Computed values

1. Ba4Zn2O (P4/mmm, No. 123), (001)-oriented surface: DFT-r2SCAN (remark: on the BaO side of (001), N next to Ba, H to O) final-state energy for NH3 dissociation onto adjacent sites (r2SCAN) -0.51 eV
2. Pd2Au10Sn3 (Cm, No. 8): DFT-r2SCAN density ρ 15.49 g/cc, ΔE vs. competing phases 60 meV/atom, E_coh per atom 3.54 eV atom⁻¹, electronic density of states at the Fermi level N(EF) 0.26 per eV per atom
3. La6O8(O2) (C2/m, No. 12), (20-1)-oriented surface: DFT-r2SCAN surface energy γ 0.8 J m-2
4. Ti2ReAl (Fm-3m, No. 225), (331)-oriented surface: DFT-PBEsol WF 4.2 eV
5. Th5AgIn2 (I4/mcm), (411) surface: DFT-r2SCAN surface energy γ 1.0 J m-2
6. Pd5In8 (Pm-3m, No. 221): DFT-r2SCAN net spin moment 0.0 μB per atom
7. KBaPt3AuTl2In2 (Pm), (102) surface: DFT-PBEsol surface energy γ 0.7 J m-2
8. SrSnSe2 (Fd-3m): r²SCAN+rVV10 density ρ 5.19 g/cc, ΔE vs. competing phases 73 meV/atom, E_coh per atom 4.05 eV atom⁻¹
9. gallium trifluoride (R-3c, No. 167): an optimally tuned hybrid (PBE-based) optimally tuned short-range exact-exchange fraction 41.5 %, position variance ⟨r²⟩ − ⟨r⟩² of the tuning Wannier function 0.60 Å²
10. WN2 (Fd-3m), (211) surface: r²SCAN+rVV10 (remark: may be polar) surface energy γ 1.5 J m-2
11. BSe (P-3m1): DFT-HSE06 calculated minimum direct band gap 4.17 eV, calculated band gap with SOC 3.38 eV, density ρ 3.96 g/cc, ΔE vs. competing phases 20 meV/atom
12. Cr2Si (I4/mcm), (332) surface: DFT-r2SCAN WF 4.4 eV